Calculated properties

| compound | space group | system | functional | result |
|---|---|---|---|---|
| tetragonal Mn1 Pt7 | I4/mmm | +1.5% [110] uniaxial strain | PBEsol+DMFT | largest long-lived d-shell local moment in the paramagnetic state 3.929 μ_B; max. d-shell μ_inst 4.037 μ_B |
| Ni7SnAl4 | P-3m1 | - | PBEsol+DMFT | largest long-lived d-shell local moment in the paramagnetic state 0.068 μ_B; max. d-shell μ_inst 0.978 μ_B; mass enhancement m*/m 1.289 |
| monoclinic NaMnO2 (sodium manganese(III) oxide) | P2/c | -0.75% [001] uniaxial strain | PBEsol+DMFT | largest long-lived d-shell local moment in the paramagnetic state 3.888 μ_B; max. d-shell μ_inst 3.967 μ_B |
| triclinic Cr3 Se4 | P-1 | ε_biax = -1.5% in the (001) plane | PBEsol+DMFT | largest long-lived d-shell local moment in the paramagnetic state 3.332 μ_B; max. d-shell μ_inst 3.567 μ_B |